Computed values

1. triclinic BiCaBS4 [No. 2], neutral interstitial Ca (Ca_i), vs. pure elements, 28 atoms/cell: SevenNet-0+D3(BJ) (machine-learned potential) defect formation energy -2.14 eV
2. rhombohedral Ti2Ta3C5 [No. 166], neutral Ta vacancy defect (VTa) (site 2 of 2), vs. pure elements, 40 atoms/cell: r2SCAN+SOC (remark: doubtful: it includes the strain energy of another functional's geometry) defect formation energy 3.98 eV
3. orthorhombic Al5Ga2P7 [No. 44], neutral interstitial Al (Al_i), vs. pure elements, 28 atoms/cell: DFT (LDA) (remark: doubtful: it includes the strain energy of another functional's geometry) defect formation energy 3.41 eV
4. tetragonal NiBa2O4 [No. 139], neutral interstitial Ba (Ba_i), vs. pure elements, 35 atoms/cell: DFT (r2SCAN) defect formation energy 0.21 eV